Simulation summary

r2SCAN meta-GGA gives ZrCoP in P63/mmc a Zr-4d N(E_F) per eV per Zr atom of 0.54, a Co-3d N(E_F) per eV per Co atom of 1.04 and a P-3p N(E_F) per eV per P atom of 0.19. r2SCAN+rVV10 shifted to the HSE06 gap gives BaHfCl6 in C2/c a direct-transition absorption onset at α = 1 × 10⁴ cm⁻¹ of 5.39 eV, a theoretical absorption onset energy minus bandgap of 0.17 eV, a direct-transition absorption onset at α = 10 × 10⁴ cm⁻¹ of 5.62 eV, an α_dir(589 nm) of 0.00 per μm and an ideal solar cell efficiency for a 0.5 μm thick absorber with direct absorption only of 0.0 %.